Computed values

[DFT-r2SCAN] tetragonal Pt2Al (I4/mmm): D_calc = 15.83 g/cm^3, energy of cohesion = 5.85 eV atom⁻¹, Fermi-level density of states = 0.328 per eV per atom